Cd3BeS2Se2 (R3m)
functional: BEEF-vdW
computed E_g (direct): 0.808 eV